Computed values

| Crystal | Space group | Method | Remark | E$_{form}$ [eV/atom] |
|---|---|---|---|---|
| Cr1 N3 V1 W1 | P3m1, #156 | MACE-MPA-0 (machine-learned potential) | - | -0.57 |
| Ge1 In3 | Fm$\bar{3}$m, #225 | LDA | - | 0.11 |
| MnPtNiIn | F-43m | revPBE | doubtful: it includes the strain energy of another functional's geometry | -0.24 |
| Bi3Cr2MnO9 | Cmc21 | PBE+U | - | -1.82 |